{"compound": "SrAuSi3", "space_group": "I4mm", "system": "neutral Si vacancy (5-fold site), 25-atom cell, from the pure elements", "method": "r²SCAN", "remark": "doubtful", "defect formation energy [eV]": 1.22}
{"compound": "dhcp Ag", "system": "neutral vacancy (V_Ag) (site 1 of 2), 36-atom cell, from the pure elements", "method": "SCC-DFTB (tight binding)", "defect formation energy [eV]": 1.31}